DFT results

Dy5Ru19P12 (P-62m) was studied in DFT (r2SCAN), where its heat of formation equals -0.95 eV atom⁻¹.
monoclinic Hf2FeSb (#11) was studied in DFT (r2SCAN), where its heat of formation equals -0.34 eV atom⁻¹.
Y2AgAuO4 (P-6m2) was studied in DFT (r2SCAN), where its heat of formation equals -2.46 eV atom⁻¹.
monoclinic Ta7Se12 (#12) was studied in r2SCAN+rVV10, where its heat of formation equals -0.92 eV atom⁻¹.
orthorhombic ordered Hf0.5Zr1.5Ga (#42) was studied in DFT (r2SCAN), where its heat of formation equals -0.51 eV atom⁻¹.
Within DFT (r2SCAN), monoclinic Pd2Ag4Au5 (#12) is found to have a heat of formation of -0.05 eV atom⁻¹.
Within DFT (r2SCAN), monoclinic BaPt2Al2 (#14) is found to have a heat of formation of -1.02 eV atom⁻¹.
rhombohedral Sc4Co2CuGa (#166) was studied in DFT (r2SCAN), where its heat of formation equals -0.38 eV atom⁻¹.
Within DFT (r2SCAN), hexagonal ordered NiSb0.75As0.25 (#187) is found to have a heat of formation of -0.24 eV atom⁻¹.
PdZn2Al6 (Immm) was studied in DFT (r2SCAN), where its heat of formation equals -0.23 eV atom⁻¹.
Mn3SnO8 (R-3m) was studied in r2SCAN+U, where its heat of formation equals -1.73 eV atom⁻¹.
monoclinic ordered Hf2Te2.5S0.5 (#12) was studied in r2SCAN+rVV10, where its heat of formation equals -1.03 eV atom⁻¹.
Within DFT (r2SCAN), orthorhombic Pt13Cu3 (#38) is found to have a heat of formation of -0.08 eV atom⁻¹.
trigonal Sr3O(OH)4 (#164) was studied in r2SCAN+rVV10, where its heat of formation equals -2.14 eV atom⁻¹.
Within DFT (r2SCAN), rhombohedral Ca2Rh3Au (#166) is found to have a heat of formation of -0.53 eV atom⁻¹.
Within r2SCAN+U, Tl5Pu3O12 (P-62m) is found to have a heat of formation of -1.88 eV atom⁻¹.
Within r2SCAN+rVV10, triclinic C12H20N2O6 (#2) is found to have a heat of formation of -0.46 eV atom⁻¹.
monoclinic Sr2CoUO6 (#14) was studied in r2SCAN+U, where its heat of formation equals -2.95 eV atom⁻¹.
Within DFT (r2SCAN), monoclinic Pd16B3 (#15) is found to have a heat of formation of -0.22 eV atom⁻¹.
Within DFT (r2SCAN), orthorhombic Ca2AgSi3 (#69) is found to have a heat of formation of -0.52 eV atom⁻¹.
Within DFT (r2SCAN), tetragonal PdCuAu14 (#123) is found to have a heat of formation of -0.03 eV atom⁻¹.
tetragonal Zr4ReZn3 (#123) was studied in DFT (r2SCAN), where its heat of formation equals -0.34 eV atom⁻¹.
Within DFT (r2SCAN), orthorhombic Ce2Pd9Sb3 (#63) is found to have a heat of formation of -0.74 eV atom⁻¹.
RbLi2H3 (I4/mmm) was studied in DFT (r2SCAN), where its heat of formation equals -0.37 eV atom⁻¹.
Within r2SCAN+rVV10, monoclinic C5H9N9 (#11) is found to have a heat of formation of 0.07 eV atom⁻¹.
monoclinic Mn2F7 (#15) was studied in r2SCAN+U+rVV10, where its heat of formation equals -2.51 eV atom⁻¹.
orthorhombic AgZn3 (#25) was studied in DFT (r2SCAN), where its heat of formation equals -0.03 eV atom⁻¹. Experiment gives AgZn3 (P63/mmc) a formation enthalpy of -21.8 kJ/mol (298 K).
tetragonal NaCuPdF6 (#102) was studied in r2SCAN+U, where its heat of formation equals -1.95 eV atom⁻¹.
orthorhombic Sr2BeHfS5 (#36) was studied in DFT (r2SCAN), where its heat of formation equals -1.94 eV atom⁻¹.
orthorhombic V4WRh5 (#47) was studied in DFT (r2SCAN), where its heat of formation equals -0.34 eV atom⁻¹.
hexagonal SrP (#189) was studied in r2SCAN+rVV10, where its heat of formation equals -1.26 eV atom⁻¹.
triclinic CaNbO3 (#2) was studied in DFT (r2SCAN), where its heat of formation equals -3.02 eV atom⁻¹.